RPBE gives a single Ru adatom on bare CoSi2(111), ending in a Si-Co-Si trilayer (remark: the same calculation in r2SCAN+rVV10 missed its lab check on barriers; functionals disagree on its spin) a hopping barrier along the easiest diffusion direction of 2.117 eV.

rev-vdW-DF2 gives C2H4* dissociation to 2 CH2* on the Al/Rh termination of RhAl(110) a breaking C–C bond length in the transition state of 2.10 Å, an absolute value of the transition-state imaginary frequency, frozen slab of 488 1/cm, a net adsorbate charge at the transition state from Bader analysis of -0.98 e and a ZPVE correction to the forward barrier height of -0.14 eV.

harmonic transition-state theory on r²SCAN+rVV10//rev-vdW-DF2 predicts that H atom transfer from adsorbed AlH(CH3)Br to the Al-terminated Al3Ti(110) surface, leaving Al(CH3)Br* (remark: the same calculation in rev-vdW-DF2 missed its lab check on barriers) has a log10(kf/s⁻¹) at 200 °C of 11.4, a log10(kf/s⁻¹) at 300 °C of 11.7, a log10(kf/s⁻¹) at 400 °C of 12.0, a log10 of the reverse rate coefficient in s⁻¹ per surface site at 300 °C, for unit coverages of the reacting species of 11.5 and a log10 of the reactive sticking coefficient at 300 °C of 0.0.

DFT (LDA) gives polar orthorhombic (Pca21) ZrO2 with Al on 3.12% of the cation sites and Ta on 3.12% of the cation sites (no applied stress, one quasirandom Zr30AlTaO64 supercell, single-domain homogeneous reversal, Pbcm-mediated, O crossing from one side of the cation planes to the other) (remark: not checked against measurements) a ferroelectric switching barrier of 127.0 meV per formula unit, an energy of the polarization-reversed state with respect to the starting state, for a fixed dopant arrangement of -1.7 meV per formula unit and a spontaneous polarisation along c, taken as half the switched charge of 69.0 μC cm⁻².